Relaxed structures from a DFT study of an N dangling bond (backed by three Si) near the interface of Si3N4 on Si(111)

They can include metastable forms and reference structures, such as a clean host or a free molecule. Learned potentials proposed many of the starting structures, and made any amorphous part.

A reaction's end (H25N83Si172), relaxed in r2SCAN:
280
Lattice="11.5491 0 0 0 13.3358 0 -0.9832 0.6514 26.3475" pbc="T T T"
Si 1.613 3.392 0.493
Si 7.429 6.511 0.452
Si 11.142 6.688 0.465
Si 3.616 6.929 0.565
Si 11.224 0.314 0.732
Si 5.276 3.604 0.702
Si 1.788 10.187 0.656
Si 5.686 10.213 0.715
Si 3.492 0.191 0.774
Si 9.32 10.243 0.923
Si 9.344 3.39 1
Si 7.492 0.188 1.147
Si 1.643 5.693 1.177
Si 11.317 9.005 1.257
Si 7.475 8.86 1.387
Si 5.444 5.766 1.526
Si 3.685 9.103 1.455
Si 1.574 12.399 1.494
Si 5.466 12.411 1.548
Si 3.486 2.388 1.573
Si 7.259 2.481 1.606
Si 9.323 5.67 1.593
Si 11.325 2.415 1.718
Si 9.434 12.424 1.805
Si 1.672 5.697 3.663
Si 11.326 9.02 3.715
Si 7.45 8.988 3.79
Si 3.638 9.059 3.815
Si 3.558 2.395 3.917
Si 7.387 2.425 3.943
Si 9.354 5.72 3.93
Si 5.514 5.753 3.888
Si 1.632 12.401 3.865
Si 5.487 12.416 3.889
Si 11.306 2.387 4.027
Si 9.427 12.395 4.084
Si 1.692 7.91 4.534
Si 3.567 4.626 4.633
Si 9.399 7.956 4.62
Si 3.573 11.276 4.612
Si 7.422 11.253 4.603
Si 1.671 1.262 4.747
Si 5.485 1.293 4.712
Si 7.419 4.632 4.714
Si 11.319 4.635 4.652
Si 5.525 7.96 4.676
Si 11.333 11.214 4.687
Si 9.33 1.31 4.75
Si 1.695 7.913 6.929
Si -0.254 4.613 7.018
Si 3.589 4.606 7.02
Si 9.38 7.945 6.984
Si 5.517 7.959 7.029
Si -0.231 11.273 7.026
Si 3.593 11.279 6.956
Si 7.414 11.28 6.977
Si 1.68 1.275 7.092
Si 5.513 1.292 7.061
Si 9.339 1.287 7.098
Si 7.444 4.621 7.057
Si 1.692 10.146 7.719
Si 9.353 10.178 7.714
Si 1.655 3.515 7.85
Si -0.234 6.83 7.759
Si 3.604 6.813 7.802
Si 7.438 6.845 7.794
Si 5.498 10.188 7.801
Si -0.262 13.515 7.843
Si 3.611 13.472 7.802
Si 5.531 3.516 7.862
Si 9.36 3.503 7.866
Si 7.406 13.491 7.869
Si 1.692 10.178 10.041
Si 9.352 10.179 10.036
Si -0.23 6.818 10.107
Si 7.419 6.83 10.143
Si 3.633 13.463 10.135
Si 1.647 3.519 10.226
Si 5.57 3.511 10.249
Si 9.347 3.479 10.243
Si 3.628 6.786 10.171
Si 5.498 10.189 10.165
Si -0.255 13.55 10.214
Si 7.401 13.484 10.263
Si -0.25 9.077 10.716
Si 3.611 2.359 10.832
Si 3.56 9.024 10.839
Si 7.446 9.066 10.841
Si 9.358 5.739 10.874
Si 1.694 12.393 10.877
Si 9.373 12.366 10.885
Si 1.685 5.755 11.011
Si -0.278 2.442 11.119
Si 5.551 5.724 11.11
Si 5.474 12.361 11.118
Si 7.446 2.349 11.167
Si -0.274 9.081 13.003
Si 3.605 2.351 13.128
Si 9.357 5.807 13.193
Si 3.479 9.046 13.152
Si 7.4 9.082 13.16
Si 9.383 12.344 13.207
Si 1.674 12.451 13.213
Si 1.777 5.806 13.4
Si 7.47 2.308 13.646
Si -0.296 2.572 13.553
Si 5.596 5.734 13.556
Si 5.404 12.318 13.559
Si 9.367 8.049 13.877
Si -0.197 11.253 13.888
Si 1.664 1.364 14.028
Si 5.436 8.089 14.004
Si 7.453 11.246 14.026
Si 3.643 4.479 14.087
Si 1.532 8.062 14.077
Si -0.251 5.036 14.204
Si 3.39 11.123 14.175
Si 9.537 1.067 14.293
Si 5.315 1.213 14.337
Si 7.637 4.659 14.342
H 7.64 11.037 15.496
N 9.682 8.226 15.595
N 5.389 8.696 15.627
N 0.152 11.223 15.628
N 1.948 1.451 15.738
N 3.526 3.877 15.69
H 7.096 2.147 15.79
N -0.541 5.873 15.821
N 1.04 8.431 15.801
N 3.003 10.456 15.817
N 9.852 13.585 15.854
N 8.093 4.813 16.04
H 9.367 9.116 15.971
N 4.774 1.232 16.069
H 6.142 8.352 16.22
Si 3.335 2.24 16.313
Si -0.421 7.617 16.315
Si 1.332 10.108 16.325
H 1.532 0.771 16.38
Si 9.722 5.009 16.639
Si 4.304 9.572 16.628
H -0.299 3.171 16.66
Si -0.58 12.399 16.658
N 7.154 2.25 16.803
N 10.276 3.384 16.842
Si 8.768 13.36 17.192
Si 7.103 3.942 17.262
Si 4.023 4.395 17.276
N 7.046 13.011 17.262
Si 5.944 1.151 17.372
N 5.628 4.619 17.506
H 3.228 7.63 17.51
H 8.191 7.85 17.537
H 3.52 12.432 17.576
H 1.989 5.428 17.671
N 5.223 10.573 17.674
N 9.674 11.906 17.661
N 0.653 13.058 17.731
N 3.661 8.506 17.794
N 3.252 2.873 17.892
N 2.93 5.529 18.036
N 10.845 8.156 18.048
N 0.999 10.402 18.026
Si 6.617 11.504 18.033
H 0.314 0.56 18.2
N 9.589 5.802 18.165
Si 9.645 2.714 18.277
N 9.389 1.04 18.428
Si 9.283 7.427 18.404
N 7.855 10.359 18.529
N 3.224 12.162 18.509
N 8.171 3.609 18.64
Si 1.559 11.94 18.712
H 10.122 5.378 18.917
N 5.134 1.433 19.014
Si 0.092 9.338 19.041
H 0.162 3.511 19.147
Si 9.25 11.213 19.135
Si 4.458 11.156 19.175
Si 4.441 8.375 19.301
N -0.594 2.896 19.422
N 6.134 8.114 19.368
H 7.339 1.069 19.543
Si 3.759 2.55 19.452
N 5.892 12.068 19.479
Si 3.076 5.573 19.746
Si 7.35 9.254 19.679
Si 8.7 0.666 19.94
H 1.641 1.704 19.919
N 8.483 7.775 19.998
N 10.35 10.157 20.007
N 3.713 7.118 20.15
Si 7.791 4.179 20.172
Si 5.588 13.584 20.169
N 4.061 4.155 20.272
N 6.605 5.414 20.285
N 4.133 9.813 20.263
N 8.602 12.328 20.311
N 1.188 8.999 20.357
N 1.509 11.968 20.445
N 2.438 1.97 20.492
N 1.522 6.106 20.533
Si 6.832 7.012 20.469
Si 2.206 7.684 20.831
H 9.088 7.878 20.82
N 9.285 4.521 20.935
Si 10.38 3.158 20.996
N 9.178 1.815 21.153
N 6.775 3.237 21.232
Si 5.505 4.41 21.22
N 7.206 9.937 21.216
N 4.376 12.959 21.266
Si 1.366 10.489 21.373
N 6.576 0.653 21.568
Si 2.774 12.511 21.621
Si 7.747 11.552 21.713
N 0.337 3.911 21.785
Si 10.217 10.105 21.786
Si 0.665 5.572 21.904
Si 7.616 1.961 21.97
Si 3.774 9.647 22.035
N 6.532 7.356 22.141
Si 2.071 1.955 22.206
N 2.747 10.934 22.338
N 2.736 8.255 22.377
Si 9.428 5.039 22.524
N -0.84 6.209 22.521
Si 6.608 8.976 22.548
N 0.153 10.44 22.52
N 9.125 11.172 22.603
Si 5.494 13.14 22.573
N 9.612 8.7 22.759
N 2.425 13.672 22.772
N 5.184 4.991 22.865
N 6.537 11.894 23.01
H 2.608 5.485 23.105
N 5.084 9.551 23.068
N 0.597 1.917 23.19
N 3.332 2.694 23.243
N 8.053 5.508 23.319
N 1.687 5.885 23.286
N 9.954 3.622 23.412
Si 6.455 6.115 23.386
Si 0.101 3.524 23.49
N 7.816 1.907 23.667
Si 10.487 7.479 23.651
Si 1.979 7.547 23.776
Si 8.91 9.926 23.794
Si 3.3 1.076 24.028
Si 4.389 3.856 23.997
N 4.966 13.912 24.013
N 0.43 8.211 24.135
N 7.293 9.535 24.085
Si 5.949 10.657 24.073
Si 0.202 9.951 24.178
Si 6.36 1.534 24.559
Si 9.124 2.674 24.588
Si 0.587 1.706 24.899
N 5.605 2.994 24.868
N 10.181 10.177 24.907
Si 8.352 5.705 25.002
H 3.916 7.971 24.965
H 2.046 11.19 24.971
N 9.682 6.877 25.128
N 0.638 3.486 25.163
H 6.289 3.67 25.206
N 6.728 6.453 25.151
N 2.97 7.662 25.171
H 4.951 12.262 25.219
H 3.337 5.552 25.319
N 1.144 10.837 25.267
H 10.143 11.109 25.301
N 2.165 0.993 25.383
N 10.35 1.469 25.352
N 3.865 4.69 25.389
N 5.059 11.258 25.377
N 8.537 4.039 25.598
H 7.671 13.332 25.599
H 8.144 11.291 25.836
N 7.073 0.77 25.862

A reaction's end (H25N83Si172), relaxed in r2SCAN:
280
Lattice="11.5491 0 0 0 13.3358 0 -0.9832 0.6514 26.3475" pbc="T T T"
Si 7.431 6.505 0.449
Si 1.614 3.381 0.496
Si 11.143 6.673 0.505
Si 3.621 6.924 0.561
Si 11.224 0.306 0.737
Si 5.279 3.599 0.697
Si 1.776 10.185 0.66
Si 5.687 10.207 0.707
Si 3.495 0.184 0.774
Si 9.322 10.233 0.923
Si 9.342 3.377 1.002
Si 7.493 0.181 1.144
Si 1.653 5.682 1.187
Si 11.316 8.994 1.289
Si 7.473 8.852 1.384
Si 3.682 9.1 1.446
Si 5.446 5.76 1.524
Si 1.575 12.397 1.5
Si 5.469 12.404 1.546
Si 3.49 2.382 1.573
Si 7.257 2.474 1.608
Si 9.314 5.656 1.603
Si 11.325 2.408 1.721
Si 9.433 12.416 1.802
Si 1.677 5.693 3.67
Si 11.328 9.021 3.734
Si 7.451 8.986 3.789
Si 3.639 9.059 3.809
Si 3.561 2.393 3.917
Si 7.387 2.423 3.945
Si 9.353 5.714 3.938
Si 5.516 5.752 3.887
Si 1.635 12.4 3.869
Si 5.489 12.413 3.887
Si 11.308 2.384 4.029
Si 9.427 12.393 4.082
Si 1.698 7.908 4.537
Si 3.571 4.624 4.637
Si 9.397 7.952 4.624
Si 3.576 11.275 4.611
Si 7.423 11.251 4.604
Si 1.673 1.262 4.749
Si 5.487 1.29 4.713
Si 7.417 4.628 4.718
Si 11.321 4.632 4.655
Si 5.525 7.959 4.674
Si 11.335 11.218 4.693
Si 9.331 1.308 4.75
Si 1.698 7.913 6.933
Si -0.252 4.613 7.02
Si 3.592 4.606 7.024
Si 9.381 7.946 6.988
Si 5.518 7.96 7.028
Si -0.23 11.275 7.03
Si 3.596 11.281 6.954
Si 7.415 11.281 6.978
Si 1.682 1.277 7.093
Si 5.515 1.293 7.062
Si 9.34 1.287 7.098
Si 7.444 4.622 7.06
Si 1.696 10.148 7.717
Si 9.354 10.179 7.715
Si -0.233 6.831 7.761
Si 3.607 6.814 7.806
Si 7.437 6.847 7.795
Si 5.499 10.19 7.801
Si -0.261 13.518 7.845
Si 3.613 13.474 7.802
Si 1.657 3.516 7.853
Si 5.532 3.517 7.866
Si 9.361 3.504 7.867
Si 7.407 13.493 7.87
Si 1.698 10.183 10.038
Si 9.354 10.182 10.036
Si -0.229 6.821 10.109
Si 7.419 6.834 10.145
Si 3.635 13.467 10.134
Si 1.648 3.524 10.229
Si 9.349 3.483 10.244
Si 3.63 6.788 10.176
Si 5.498 10.193 10.164
Si -0.254 13.556 10.215
Si 5.571 3.516 10.252
Si 7.402 13.489 10.265
Si -0.245 9.082 10.707
Si 3.612 2.364 10.833
Si 3.562 9.027 10.842
Si 7.446 9.071 10.84
Si 9.358 5.743 10.877
Si 1.695 12.398 10.874
Si 9.374 12.37 10.883
Si 1.685 5.759 11.016
Si -0.277 2.448 11.122
Si 5.553 5.728 11.117
Si 5.475 12.366 11.118
Si 7.448 2.355 11.169
Si -0.269 9.09 12.992
Si 3.604 2.359 13.128
Si 9.355 5.821 13.196
Si 3.478 9.05 13.155
Si 7.396 9.092 13.157
Si 9.383 12.352 13.204
Si 1.674 12.459 13.209
Si 1.775 5.814 13.407
Si 7.471 2.321 13.648
Si -0.296 2.587 13.556
Si 5.599 5.741 13.566
Si 5.404 12.326 13.557
Si 9.369 8.07 13.863
Si -0.197 11.261 13.88
Si 1.662 1.372 14.025
Si 5.436 8.097 14.008
Si 7.453 11.255 14.024
Si 3.642 4.487 14.09
Si 1.527 8.07 14.081
Si -0.257 5.055 14.214
Si 3.39 11.13 14.173
Si 9.536 1.079 14.284
Si 5.316 1.222 14.335
Si 7.644 4.671 14.358
H 7.639 11.049 15.493
N 9.692 8.262 15.565
N 5.384 8.694 15.634
N 0.155 11.237 15.618
N 1.949 1.452 15.735
N 3.526 3.878 15.691
H 7.095 2.147 15.789
N -0.548 5.89 15.825
N 1.034 8.441 15.798
N 3.002 10.462 15.811
N 9.848 13.601 15.844
H 9.318 9.109 15.979
N 4.776 1.237 16.067
N 8.103 4.814 16.054
H 6.131 8.342 16.232
Si 3.335 2.241 16.313
Si -0.441 7.639 16.324
Si 1.33 10.115 16.316
H 1.529 0.774 16.377
Si 4.298 9.575 16.63
Si -0.584 12.41 16.645
H -0.286 3.179 16.66
Si 9.732 5.022 16.665
N 7.166 2.241 16.802
N 10.289 3.392 16.847
Si 8.76 13.371 17.179
Si 7.113 3.935 17.266
Si 4.027 4.391 17.277
N 7.04 13.009 17.266
Si 5.945 1.149 17.369
N 5.633 4.6 17.508
H 3.21 7.644 17.51
H 8.267 7.792 17.458
N 9.665 11.914 17.636
H 3.517 12.445 17.581
H 1.996 5.437 17.662
N 5.211 10.582 17.671
N 0.646 13.064 17.726
N 3.645 8.518 17.797
N 3.25 2.87 17.893
N 2.935 5.525 18.034
N 10.833 8.16 18.044
N 1 10.409 18.016
Si 6.614 11.495 18.035
H 0.308 0.565 18.197
N 9.621 5.795 18.196
Si 9.657 2.712 18.275
N 9.393 1.038 18.423
Si 9.26 7.416 18.472
N 7.853 10.352 18.514
N 3.22 12.174 18.514
N 8.182 3.597 18.643
Si 1.552 11.945 18.702
H 10.171 5.373 18.935
N 5.135 1.432 19.013
Si 0.089 9.333 19.016
Si 9.237 11.217 19.101
H 0.167 3.508 19.154
Si 4.452 11.157 19.172
Si 4.434 8.375 19.305
N -0.579 2.878 19.425
N 6.106 8.115 19.372
H 7.341 1.075 19.546
Si 3.764 2.552 19.451
N 5.892 12.06 19.487
Si 7.397 9.192 19.646
Si 3.077 5.572 19.743
Si 8.701 0.663 19.931
H 1.636 1.739 19.914
N 8.477 7.786 19.98
N 10.368 10.201 19.977
N 3.689 7.123 20.146
Si 7.806 4.179 20.171
Si 5.581 13.58 20.165
N 4.07 4.159 20.27
N 6.631 5.416 20.287
N 1.174 8.999 20.345
N 4.106 9.822 20.262
N 8.596 12.322 20.295
Si 6.922 7.02 20.421
N 1.496 11.971 20.44
N 2.44 1.969 20.493
N 1.51 6.093 20.531
Si 2.184 7.679 20.817
N 9.302 4.502 20.943
Si 10.387 3.136 20.995
N 9.184 1.797 21.155
N 6.785 3.236 21.23
Si 5.522 4.421 21.209
N 7.187 9.926 21.187
N 4.367 12.957 21.264
Si 1.363 10.485 21.352
N 6.571 0.648 21.564
Si 2.762 12.515 21.614
Si 10.232 10.175 21.715
Si 7.71 11.535 21.668
N 0.351 3.889 21.798
Si 0.682 5.55 21.911
Si 7.616 1.953 21.963
Si 3.748 9.655 22.017
N 6.551 7.353 22.125
H 9.015 8.114 22.075
Si 2.067 1.958 22.206
N 2.722 10.939 22.34
N 2.716 8.262 22.362
Si 9.433 5.015 22.529
Si 6.546 8.976 22.494
N 0.14 10.417 22.507
N -0.819 6.171 22.565
N 9.102 11.143 22.569
Si 5.487 13.136 22.566
N 9.616 8.631 22.73
N 2.423 13.673 22.771
N 5.196 4.99 22.862
N 6.527 11.881 22.993
H 2.637 5.481 23.096
N 5.048 9.551 23.06
N 0.591 1.896 23.197
N 3.33 2.693 23.247
N 8.071 5.519 23.322
N 1.715 5.877 23.284
N 9.951 3.602 23.42
Si 6.466 6.124 23.37
Si 0.096 3.501 23.497
N 7.815 1.892 23.663
Si 10.545 7.401 23.724
Si 2.006 7.537 23.762
Si 8.866 9.919 23.762
Si 3.3 1.074 24.025
Si 4.398 3.855 23.991
N 7.268 9.51 24.044
N 4.965 13.904 24.011
N 0.449 8.202 24.132
Si 5.934 10.647 24.054
Si 0.206 9.936 24.165
Si 6.359 1.526 24.554
Si 9.119 2.653 24.59
N 10.159 10.078 24.844
Si 0.587 1.69 24.904
N 5.608 2.987 24.865
H 1.966 11.277 24.95
Si 8.349 5.686 25.009
H 3.925 7.983 24.969
N 6.737 6.451 25.15
N 0.638 3.473 25.168
H 6.295 3.66 25.203
N 9.697 6.849 25.161
N 2.98 7.667 25.166
H 4.968 12.255 25.214
H 3.343 5.547 25.316
N 1.1 10.853 25.261
H 10.104 10.98 25.302
N 2.166 0.979 25.385
N 10.347 1.454 25.357
N 3.873 4.688 25.385
N 5.07 11.251 25.372
N 8.529 4.022 25.599
H 7.68 13.334 25.598
H 8.171 11.263 25.823
N 7.073 0.765 25.859

A reaction's end (H25N83Si172), relaxed in HSE06:
280
Lattice="11.5491 0 0 0 13.3358 0 -0.9832 0.6514 26.3475" pbc="T T T"
Si 1.616 3.39 0.494
Si 7.438 6.503 0.452
Si 11.147 6.685 0.463
Si 3.616 6.922 0.564
Si 11.229 0.314 0.725
Si 5.285 3.6 0.701
Si 1.783 10.182 0.65
Si 5.692 10.208 0.711
Si 3.494 0.189 0.771
Si 9.321 10.235 0.925
Si 9.353 3.386 0.994
Si 7.494 0.186 1.146
Si 1.645 5.689 1.185
Si 11.317 8.999 1.257
Si 7.477 8.85 1.388
Si 3.686 9.101 1.448
Si 5.448 5.762 1.523
Si 1.576 12.396 1.489
Si 5.47 12.406 1.547
Si 3.49 2.386 1.569
Si 7.267 2.479 1.603
Si 9.331 5.665 1.59
Si 11.332 2.412 1.716
Si 9.438 12.422 1.797
Si 1.673 5.694 3.666
Si 11.327 9.017 3.713
Si 7.451 8.984 3.79
Si 3.638 9.057 3.81
Si 3.56 2.394 3.913
Si 7.39 2.424 3.941
Si 9.356 5.716 3.928
Si 5.515 5.752 3.886
Si 1.632 12.4 3.861
Si 5.487 12.413 3.887
Si 11.309 2.385 4.024
Si 9.429 12.394 4.078
Si 1.694 7.909 4.534
Si 3.569 4.625 4.633
Si 9.401 7.953 4.619
Si 3.572 11.274 4.61
Si 7.424 11.251 4.598
Si 1.673 1.26 4.745
Si 5.487 1.291 4.709
Si 9.332 1.308 4.747
Si 7.42 4.629 4.712
Si 11.32 4.633 4.653
Si 5.525 7.958 4.675
Si 11.335 11.212 4.684
Si 1.695 7.912 6.929
Si -0.254 4.611 7.019
Si 3.589 4.604 7.02
Si 9.381 7.944 6.983
Si 5.516 7.958 7.027
Si -0.232 11.273 7.023
Si 3.592 11.278 6.954
Si 7.413 11.279 6.972
Si 1.68 1.275 7.089
Si 5.514 1.291 7.058
Si 9.339 1.286 7.095
Si 7.444 4.62 7.055
Si 1.691 10.145 7.718
Si 9.353 10.177 7.711
Si -0.234 6.829 7.759
Si 3.603 6.812 7.802
Si 7.437 6.845 7.791
Si 5.498 10.188 7.799
Si -0.262 13.515 7.841
Si 3.61 13.473 7.8
Si 1.655 3.514 7.852
Si 5.531 3.515 7.862
Si 9.36 3.501 7.865
Si 7.406 13.49 7.865
Si 1.689 10.179 10.042
Si 9.35 10.18 10.034
Si -0.231 6.817 10.107
Si 7.417 6.83 10.139
Si 3.63 13.465 10.133
Si 1.646 3.519 10.229
Si 5.569 3.511 10.248
Si 9.347 3.478 10.243
Si 3.626 6.785 10.171
Si 5.495 10.189 10.163
Si -0.255 13.552 10.212
Si 7.399 13.483 10.259
Si -0.253 9.077 10.715
Si 3.611 2.36 10.836
Si 3.557 9.024 10.837
Si 7.444 9.065 10.838
Si 9.355 5.739 10.871
Si 1.692 12.395 10.877
Si 9.373 12.367 10.883
Si 1.682 5.755 11.014
Si -0.279 2.441 11.123
Si 5.549 5.725 11.108
Si 5.47 12.362 11.113
Si 7.446 2.347 11.164
Si -0.28 9.083 13.003
Si 3.608 2.359 13.134
Si 9.352 5.806 13.191
Si 3.472 9.046 13.151
Si 7.396 9.085 13.156
Si 9.381 12.347 13.205
Si 1.669 12.455 13.214
Si 1.772 5.806 13.403
Si 5.395 12.323 13.55
Si 7.47 2.304 13.64
Si -0.297 2.573 13.561
Si 5.596 5.738 13.553
Si 9.362 8.047 13.876
Si -0.201 11.256 13.89
Si 1.67 1.37 14.033
Si 5.432 8.095 14.001
Si 7.446 11.253 14.012
Si 3.644 4.486 14.092
Si 1.523 8.064 14.076
Si -0.259 5.037 14.206
Si 3.384 11.121 14.173
Si 9.535 1.064 14.298
Si 5.319 1.218 14.34
Si 7.635 4.652 14.339
H 7.629 11.056 15.482
N 9.673 8.22 15.594
N 5.385 8.706 15.621
N 0.145 11.223 15.627
N 1.965 1.451 15.739
N 3.538 3.882 15.694
H 7.112 2.132 15.801
N -0.552 5.872 15.818
N 1.03 8.433 15.794
N 2.998 10.453 15.813
N 9.841 13.579 15.857
N 8.093 4.797 16.031
H 9.364 9.113 15.965
N 4.788 1.239 16.07
H 6.142 8.369 16.209
Si 3.35 2.245 16.31
Si -0.43 7.616 16.311
Si 1.325 10.107 16.32
H 1.537 0.787 16.386
Si 9.713 5.009 16.641
Si 4.301 9.575 16.628
H -0.293 3.19 16.677
Si -0.587 12.395 16.662
N 7.171 2.237 16.811
N 10.283 3.394 16.861
Si 8.763 13.365 17.2
Si 7.113 3.931 17.261
Si 4.036 4.391 17.283
N 7.043 13.011 17.274
Si 5.949 1.152 17.379
N 5.641 4.603 17.508
H 3.238 7.627 17.514
H 8.186 7.896 17.536
H 3.516 12.421 17.577
H 2.01 5.435 17.673
N 5.22 10.571 17.682
N 9.666 11.91 17.667
N 0.647 13.053 17.73
N 3.666 8.506 17.792
N 3.266 2.875 17.892
N 2.949 5.53 18.041
N 10.843 8.159 18.043
N 0.992 10.401 18.02
Si 6.614 11.505 18.043
H 0.3 0.544 18.208
N 9.565 5.819 18.155
Si 9.649 2.714 18.29
N 9.391 1.04 18.436
Si 9.275 7.445 18.394
N 7.851 10.362 18.532
N 3.219 12.154 18.509
N 8.18 3.613 18.642
Si 1.554 11.935 18.709
H 10.044 5.377 18.93
N 5.136 1.432 19.016
Si 0.088 9.34 19.037
Si 9.243 11.216 19.139
H 0.147 3.52 19.164
Si 4.452 11.155 19.179
Si 4.441 8.383 19.301
N -0.594 2.89 19.437
N 6.131 8.114 19.376
H 7.333 1.084 19.54
Si 3.771 2.558 19.453
N 5.886 12.064 19.486
Si 7.348 9.254 19.678
Si 3.086 5.578 19.75
Si 8.691 0.668 19.943
H 1.645 1.748 19.925
N 8.478 7.782 19.993
N 10.346 10.157 20.004
Si 7.796 4.175 20.176
N 3.711 7.128 20.151
Si 5.584 13.582 20.169
N 4.073 4.162 20.274
N 6.615 5.415 20.295
N 4.126 9.814 20.266
N 8.593 12.329 20.314
N 1.185 9 20.351
N 1.509 11.965 20.442
N 2.45 1.984 20.497
N 1.534 6.106 20.538
Si 6.835 7.015 20.474
Si 2.205 7.689 20.83
H 9.083 7.887 20.813
N 9.289 4.522 20.935
Si 10.377 3.156 21.009
N 9.174 1.815 21.155
N 6.777 3.237 21.231
Si 5.514 4.414 21.225
N 7.205 9.934 21.214
N 4.374 12.959 21.265
Si 1.363 10.485 21.369
N 6.576 0.653 21.564
Si 2.77 12.513 21.616
Si 7.742 11.547 21.709
N 0.335 3.915 21.788
Si 10.214 10.101 21.781
Si 0.667 5.574 21.904
Si 7.615 1.961 21.971
Si 3.767 9.649 22.032
N 6.536 7.355 22.146
Si 2.085 1.964 22.21
N 2.741 10.937 22.334
N 2.723 8.264 22.377
Si 9.437 5.038 22.524
N -0.836 6.208 22.524
Si 6.604 8.977 22.543
N 0.149 10.436 22.516
N 9.122 11.166 22.597
Si 5.493 13.14 22.569
N 9.612 8.698 22.754
N 2.433 13.68 22.768
N 5.2 4.985 22.872
N 6.533 11.891 23
H 2.603 5.484 23.116
N 5.08 9.553 23.06
N 0.612 1.927 23.192
N 3.342 2.695 23.253
N 8.067 5.511 23.322
N 1.684 5.887 23.286
N 9.956 3.611 23.4
Si 6.469 6.111 23.389
Si 0.105 3.528 23.49
N 7.817 1.906 23.668
Si 10.484 7.478 23.651
Si 1.97 7.545 23.774
Si 8.905 9.922 23.785
Si 3.306 1.08 24.029
Si 4.405 3.853 24.004
N 4.97 13.91 24.011
N 0.424 8.21 24.134
N 7.287 9.536 24.075
Si 5.947 10.657 24.065
Si 0.186 9.945 24.173
Si 6.364 1.527 24.561
Si 9.131 2.671 24.586
Si 0.597 1.718 24.899
N 5.608 2.984 24.883
N 10.168 10.163 24.906
Si 8.363 5.703 25.004
H 3.894 7.991 24.962
H 2.015 11.201 24.958
N 9.688 6.875 25.131
N 0.637 3.494 25.163
H 6.292 3.657 25.223
N 6.743 6.452 25.153
N 2.962 7.65 25.17
H 4.954 12.254 25.218
H 3.39 5.574 25.319
N 1.126 10.831 25.264
H 10.129 11.089 25.312
N 2.169 0.998 25.384
N 10.36 1.475 25.35
N 3.887 4.696 25.391
N 5.067 11.252 25.377
N 8.549 4.037 25.594
H 7.665 13.318 25.605
H 8.144 11.272 25.835
N 7.075 0.762 25.862
